crystal; symmetry; method; result; experimental value
TiSiP; P4/nmm; DFT-r2SCAN; K_0 144 GPa; -
K2Mn2CrS4; Ibam, #72; r2SCAN+rVV10; energy relative to the most stable decomposition products 49 meV per atom; -
Ti4Fe5Sb4; P-43m, #215; DFT-PBE; net magnetic moment μ 0.09 μB/atom; -
LaNiAl; P-62m; DFT-r2SCAN; mean atomic volume 20.1 A^3/atom; -
potassium tetrabromomercurate(II); P2_1/m, #11; r2SCAN+rVV10; formation energy from the elements -1.35 eV atom⁻¹; K2HgBr4 (phase not stated): formation enthalpy = -963.6 kJ/mol
NiAs-type platinum monobismuthide; -; DFT-r2SCAN; "shear modulus of elasticity 32 GPa; E 88 GPa"; -
Pd2ClF3; P-1, #2; DFT-r2SCAN; "ρ_calc 4.82 g/cm^3; energy relative to the most stable decomposition products 71 meV per atom; cohesive energy 3.18 eV atom⁻¹"; -
HfTiMoN; P4/nmm, #129; DFT-r2SCAN; mean atomic volume 14.0 A^3/atom; -
RbAlTe2; I-4m2, #119; DFT-r2SCAN; mean atomic volume 34.8 A^3/atom; -
Tm4Ag9In3; Pm-3m; DFT-PBE; K_0 80 GPa; -
indium(II) selenide; C2/m, #12; vdW-DF3-opt2; "ρ_calc 5.54 g/cm^3; energy relative to the most stable decomposition products 19 meV per atom"; InSe (phase not stated): density = 5.55 g/cm³
DyYFe2O6; Pmc2_1, #26; r2SCAN+U; "ρ_calc 6.77 g/cm^3; energy relative to the most stable decomposition products 0 meV per atom"; -